Formula	Space group	Method	Remark	E_form [eV atom⁻¹]	experiment
tungsten trioxide	Pm-3m	DFT-PBEsol	-	-2.16	formation enthalpy -2.18 eV/atom (ReO3 type)
C18H10O4	P-1	HSE06+D3(BJ)	doubtful: the cell isn't fully relaxed	-0.19	-
Ni4Sc8CdLi3	I4/mmm	DFT-PBEsol	-	-0.25	-
AlIn2PAs2	Pm	DFT-HSE06	doubtful: it includes the strain energy of another functional's geometry	-0.43	-
Rb2NiH4	I4/mmm	RPA@r2SCAN	-	-0.20	-
Al2B2P3Sb	R3m	DFT-r2SCAN	-	-0.24	-
ZnWN2	P63mc	DFT (LDA)	doubtful: it includes the strain energy of another functional's geometry	-0.87	-
NbRuCo2	Amm2	DFT-r2SCAN	-	-0.02	-
VTiCr2N4	Cm	DFT-PBEsol	-	-1.05	-
SnMnPAs	I212121	PET-OMat-S (machine-learned potential)	not the ground state; doubtful: it relaxed to a cell whose proportions differ from the given one's by over 8%	0.00	-
yttrium oxide	R-3c	TPSS	doubtful: it includes the strain energy of another functional's geometry	-3.63	Y2O3 (Ia-3): formation enthalpy -1906.7 kJ/mol
HgAg2SiO4	I-4	DFT-PBEsol	-	-1.10	-
SnRu8Zr4Ge3	Pm-3m	r2SCAN-L	-	-0.58	-
PbCoNi2	F-43m	DFT-r2SCAN	doubtful	0.31	-
Mg5Ca2Si3	P4mm	DFT-PBEsol	-	-0.26	-
Ga2SrAs2	P63/mmc	r2SCAN+D3(BJ)	doubtful: it includes the strain energy of another functional's geometry	-0.78	-